| Formula | Case | Theory | Remark | Result |
|---|---|---|---|---|
| Si40O70 model of amorphous SiOₓ with x = 1.75 | reaction Si-Si + HCl → Si-Cl + H-Si of one molecule with one Si-Si bond, at one 2.29 Å bond picked as typical, with the attacked Si bonded to 3 O and 1 Si, and the leaving Si to 3 O and 1 Si at angles of 108°, 109° and 111° to the bond | transition-state theory on r2SCAN+rVV10 | not checked against measurements; the glass is a bond-switching model; other bonds change too; may be several orders of magnitude too high; no tunnelling or back reaction | log10 of the rate constant in s⁻¹ (once the molecule is beside the bond, 25 °C) -23.2; log10 of the rate per bond in s⁻¹ (in equilibrium with the gas at 1 bar, 25 °C) -23.4 |
| Hf2Si2O5N2 (amorphous) | reaction Hf-N + H2 → Hf-H + H-N of one molecule with one Hf-N bond, at one 2.41 Å bond picked as typical, with the attacked Hf bonded to 5 O and 3 N, and the leaving N to 2 Si and 2 Hf at angles of 90°, 97° and 129° to the bond | transition-state theory on r2SCAN+rVV10 | not checked against measurements; a learned potential made the glass; other bonds change too; the search is unsure in glasses with a metal; rough, as the saddle's unstable mode wasn't resolved; the attacked bond doesn't fully break; the product is barely a minimum; no tunnelling or back reaction | log10 of the rate constant in s⁻¹ (once the molecule is beside the bond, 400 °C) -2.2; log10 of the rate per bond in s⁻¹ (in equilibrium with the gas at 1 bar, 400 °C) -12.6; log10 of the rate constant in s⁻¹ (once the molecule is beside the bond, 900 °C) 3.8; log10 of the rate per bond in s⁻¹ (in equilibrium with the gas at 1 bar, 900 °C) -4.8 |
| outward migration of B at the γ-TiAl(110) surface with Al termination | indices of the four-atom cell, 1.5 B atoms/nm², from its most stable site up to 2.15 Å deep to that on the surface | RPBE + harmonic transition-state theory on rescaled rev-vdW-DF2 geometries and vibrations | not checked against measurements | log10 of the rate constant in s⁻¹ (200 °C) -5.2; log10 of the rate constant in s⁻¹ (300 °C) -2.0; log10 of the rate constant in s⁻¹ (400 °C) 0.3 |
| outward diffusion of H at the Mo(100) surface | 1.3 H atoms/nm², from its most stable site up to 2.15 Å deep to that on the surface, no tunneling | r2SCAN+rVV10 + harmonic transition-state theory on rescaled rev-vdW-DF2 geometries and vibrations | the same calculation in rev-vdW-DF2 missed its lab check; rough, as the saddle is mainly a motion of other atoms | log10 of the rate constant in s⁻¹ (200 °C) 12.0; log10 of the rate constant in s⁻¹ (300 °C) 12.2; log10 of the rate constant in s⁻¹ (400 °C) 12.4 |
| O migration toward the interior of Ti5Si3 at its Si/Ti-terminated (0001) facet | the most weakly bound atom of an adsorbed layer of 10.4 O atoms/nm² (5 per cell), with the others left on the surface, from its most stable site on the surface to that up to 2.15 Å deep | r2SCAN+rVV10 + harmonic transition-state theory on rescaled rev-vdW-DF2 geometries and vibrations | not checked against measurements; the slab may have a lower magnetic state; metastable, as a structure with one of the layer's atoms under the surface lies lower; the saddle leads to a state with another adatom moved | log10 of the rate constant in s⁻¹ (200 °C) 5.0; log10 of the rate constant in s⁻¹ (300 °C) 6.4; log10 of the rate constant in s⁻¹ (400 °C) 7.4 |
| B in-diffusion at Ru(10-15) (stepped surface) | 1.0 B atoms/nm², from its most stable site on the surface to that up to 2.15 Å deep | r2SCAN+rVV10 + harmonic transition-state theory on rescaled rev-vdW-DF2 geometries and vibrations | not checked against measurements; the highest saddle may be that of a move along the surface; the saddle leads to a state with a displaced host atom | log10 of the rate constant in s⁻¹ (200 °C) -6.1; log10 of the rate constant in s⁻¹ (300 °C) -2.7; log10 of the rate constant in s⁻¹ (400 °C) -0.4 |
| inward transport of atomic nitrogen at the Al3Ta (110) facet terminated by aluminum | 1.4 N atoms/nm², from its most stable site up to 2.15 Å deep to that 2.15 to 5 Å deep | RPBE + harmonic transition-state theory on rescaled rev-vdW-DF2 geometries and vibrations | not checked against measurements | log10 of the rate constant in s⁻¹ (200 °C) -0.3; log10 of the rate constant in s⁻¹ (300 °C) 2.0; log10 of the rate constant in s⁻¹ (400 °C) 3.6 |
| amorphous SiO2 (OH/Si = 1/6, modeled as Si36O75H6) | reaction Si-OH + H2S → Si-SH + H2O of one molecule with one Si-OH bond, at one 1.61 Å bond picked as typical, with the attacked Si bonded to 4 O, and the leaving O to 1 H and 1 Si at an angle of 117° to the bond | transition-state theory on r2SCAN+rVV10 | not checked against measurements; the glass is a bond-switching model; may be several orders of magnitude too high; the highest of 2 saddles; a higher saddle may lie on the way; no tunnelling or back reaction | log10 of the rate constant in s⁻¹ (once the molecule is beside the bond, 25 °C) -19.7; log10 of the rate per bond in s⁻¹ (in equilibrium with the gas at 1 bar, 25 °C) -24.2 |
| phosphorus outdiffusion at the platinum (111) surface | 2.1 P atoms/nm², from its most stable site up to 2.15 Å deep to that on the surface | BEEF-vdW + harmonic transition-state theory on rescaled rev-vdW-DF2 geometries and vibrations | not checked against measurements; the highest saddle may be that of a move along the surface | log10 of the rate constant in s⁻¹ (200 °C) 6.9; log10 of the rate constant in s⁻¹ (300 °C) 7.9; log10 of the rate constant in s⁻¹ (400 °C) 8.7 |
| organosilicate glass (SiCOH) with one methyl group to three Si (modelled as Si30C10O55H30) | reaction Si-CH3 + HBr → Si-Br + CH4 of one molecule with one Si-CH3 bond, at one 1.84 Å bond picked for a low product, with the attacked Si bonded to 3 O and 1 C, and the leaving C to 3 H and 1 Si at angles of 111°, 111° and 111° to the bond | transition-state theory on r2SCAN+rVV10 | not checked against measurements; the glass is a bond-switching model; may be several orders of magnitude too high; no tunnelling or back reaction | log10 of the rate constant in s⁻¹ (once the molecule is beside the bond, 25 °C) -23.4; log10 of the rate per bond in s⁻¹ (in equilibrium with the gas at 1 bar, 25 °C) -23.8 |
| inward hopping of N at the Nb (110) facet | 1.6 N atoms/nm², from its most stable site up to 2.15 Å deep to that 2.15 to 4.3 Å deep | r2SCAN+rVV10 + harmonic transition-state theory on rescaled rev-vdW-DF2 geometries and vibrations | the same calculation in rev-vdW-DF2 missed its lab check | log10 of the rate constant in s⁻¹ (200 °C) -4.0; log10 of the rate constant in s⁻¹ (300 °C) -1.0; log10 of the rate constant in s⁻¹ (400 °C) 1.1 |
| F migration toward the interior of NiSi at its Ni/Si-terminated (010) facet | axes b < a < c, 1.7 F atoms/nm², from its most stable site on the surface to that up to 2.15 Å deep | rev-vdW-DF2 + harmonic transition-state theory | not checked against measurements; rough, as the saddle is mainly a motion of other atoms; the saddle leads to a state with a displaced host atom | log10 of the rate constant in s⁻¹ (200 °C) -28.7; log10 of the rate constant in s⁻¹ (300 °C) -21.5; log10 of the rate constant in s⁻¹ (400 °C) -16.4 |
| GeS2 (amorphous) | reaction Ge-S + HBr → Ge-Br + H-S of one molecule with one Ge-S bond, at one 2.21 Å bond picked for a low transition state, with the attacked Ge bonded to 4 S, and the leaving S to 2 Ge at an angle of 99° to the bond | transition-state theory on r2SCAN+rVV10 | not checked against measurements; a learned potential made the glass; may be several orders of magnitude too high; the attacked bond doesn't fully break; no tunnelling or back reaction | log10 of the rate constant in s⁻¹ (once the molecule is beside the bond, 25 °C) 4.7; log10 of the rate per bond in s⁻¹ (in equilibrium with the gas at 1 bar, 25 °C) 4.5 |
| amorphous Zr2Al2O7 | reaction Zr-O + H2 → Zr-H + H-O of one molecule with one Zr-O bond, at one 2.23 Å bond picked for a low transition state, with the attacked Zr bonded to 7 O, and the leaving O to 3 Zr at angles of 87° and 146° to the bond | transition-state theory on r2SCAN+rVV10 | not checked against measurements; a learned potential made the glass; other bonds change too; the search is unsure in glasses with a metal; no tunnelling or back reaction | log10 of the rate constant in s⁻¹ (once the molecule is beside the bond, 400 °C) 10.3; log10 of the rate per bond in s⁻¹ (in equilibrium with the gas at 1 bar, 400 °C) -1.8; log10 of the rate constant in s⁻¹ (once the molecule is beside the bond, 900 °C) 11.3; log10 of the rate per bond in s⁻¹ (in equilibrium with the gas at 1 bar, 900 °C) 1.6 |
| inward diffusion of N at the Ti(0001) surface | 1.9 N atoms/nm², from its most stable site on the surface to that up to 2.15 Å deep | rev-vdW-DF2 + harmonic transition-state theory | this method missed its lab check; magnetic, but relaxed without spin | log10 of the rate constant in s⁻¹ (200 °C) 6.5; log10 of the rate constant in s⁻¹ (300 °C) 7.7; log10 of the rate constant in s⁻¹ (400 °C) 8.5 |
| inward diffusion of O at the TiN(100) surface | 1.4 O atoms/nm², from its most stable site on the surface to that up to 2.15 Å deep | r2SCAN+rVV10 + harmonic transition-state theory on rescaled rev-vdW-DF2 geometries and vibrations | not checked against measurements | log10 of the rate constant in s⁻¹ (200 °C) -25.6; log10 of the rate constant in s⁻¹ (300 °C) -19.0; log10 of the rate constant in s⁻¹ (400 °C) -14.3 |